Calculated properties

| formula | symmetry | case | functional | remark | result |
|---|---|---|---|---|---|
| cubic ZrCo3B | Pm-3m, #221 | with the lattice vectors of ZrRh3B | PBEsol | - | magnetic moment 0.0 μ_B/atom |
| trigonal Ca3S2Te | P-3m1, #164 | - | PBEsol | - | electron effective mass m* 0.37 mₑ |
| tetragonal Ti2ZrVGe2 | P-4m2, #115 | -0.5% (001) biaxial strain | r²SCAN | - | N(E) within ~0.2 eV of E_F 0.849 states/eV per atom |
| HfCu4ZnAl2 | P4/mmm | - | LDA | - | theoretical E_gap 0.0 eV |
| rhombohedral Ga4NP2Bi | R3m, #160 | - | PBEsol | - | V/N 20 Å^3/atom |
| rhombohedral Ba2PtAl2 | R-3m, #166 | - | HSE06 | - | N(E) within ~0.2 eV of E_F 0.975 states/eV per atom; single-crystal elastic constant C11 92.26 GPa; single-crystal elastic constant C12 35.60 GPa; single-crystal elastic constant C13 2.02 GPa; single-crystal elastic constant C33 33.25 GPa; single-crystal elastic constant C44 -7.99 GPa |
| monoclinic ordered Cs1.5Rb0.5AuP | Pm, #6 | - | r²SCAN | - | lowest zone-center optical phonon frequency (negative if imaginary) 30.17 cm⁻¹ |
| orthorhombic Ca2Ga2In | Immm, #71 | - | r²SCAN | - | formation enthalpy -0.5 eV per atom |
| cubic MgO2 | Pa-3, #205 | [001] axis strained uniaxially by +3% | r²SCAN | - | elastic strain energy 5.692 meV atom⁻¹; stress along the uniaxial loading direction (positive for tension) 6.285 GPa |
| hexagonal ScAgO2 | P6_3/mmc, #194 | +0.5% (0001) biaxial strain | PBEsol | - | V/N 14 Å^3/atom |
| Hf2InC MAX phase | - | - | HSE06 | - | formation enthalpy -0.8 eV per atom |
| tetragonal PdPt3 | I4/mmm, #139 | with the lattice vectors of PdCu3 | HSE06 | - | N(E) within ~0.2 eV of E_F 0.969 states/eV per atom; average v_F 4.535 10⁵ m/s |
| Hf3FeCo2Pt6 | C2/m | - | rev-vdW-DF2 | - | magnetic moment 0.3 μ_B/atom |
| monoclinic SrAs3 | C2/m, #12 | - | AFQMC | - | cohesion energy 3.290 eV per atom |
| tetragonal InSc | P4/mmm, #123 | - | HSE06 | doubtful: it includes the strain energy of another functional's geometry | formation enthalpy -0.5 eV per atom |
| Nb2OsNiSn2 | I-42d | - | HSE06 | - | theoretical min. direct gap 0.935 eV |
| rhombohedral Cd3Zn4Te7 | R3m, #160 | - | HSE06 | - | formation enthalpy -0.6 eV per atom |
| trigonal CsHgInI6 | P312, #149 | - | r2SCAN+D4 | - | formation enthalpy -1.0 eV per atom |
| rhombohedral Ti6CSb | R-3, #148 | - | HSE06 | - | formation enthalpy -0.5 eV per atom |
| monoclinic Cu2CdGeS3Te | Cm, #8 | - | vdW-DF3-opt2 | doubtful: it includes the strain energy of another functional's geometry | formation enthalpy -0.4 eV per atom |
| hexagonal V4C2AsSe | P-6m2, #187 | - | r2SCAN+SOC | - | V/N 12 Å^3/atom |
| monoclinic Pb2HgSeS2 | C2/c, #15 | - | HSE06 | - | theoretical min. direct gap 1.699 eV; hole effective mass (harmonic mean over directions) 0.393 mₑ |
| tetragonal Zr3Au2Ga | P4/mmm, #123 | - | PBEsol | - | in-plane ρλ product 7.261 10⁻¹⁶ Ω m²; product of resistivity and electron mean free path along the c direction 33.25 10⁻¹⁶ Ω m²; VRH Poisson's ratio 0.336; longitudinal sound speed in the polycrystalline material 4.281 km/s; transverse wave speed c_T in a polycrystalline solid 2.128 km/s; Debye temperature Θ_D from the average sound velocity 268.6 K |
| KAs4O6Br | P6/mmm | - | SCAN+rVV10 | - | theoretical min. direct gap 3.716 eV |